First-principles data

hexagonal bromide of Millon's base (Hg2NBr) (space group P6_3/mmc, No. 194), substitutional S on the Br site (11-fold site), 1 in 8 by DFT-HSE06 => calculated widest DOS gap near the Fermi level E_F 0.992 eV, calculated HOMO-LUMO gap 0.000 eV, total spin magnetic moment of the cell 1 μ_B, maximum site-projected spin moment 0.892 μ_B
tetragonal CsZn4P2As (space group P4/mmm, No. 123), substitutional Al on the Zn site, 1 in 16 by DFT-HSE06 => calculated widest DOS gap near the Fermi level E_F 0.503 eV, calculated HOMO-LUMO gap 0.000 eV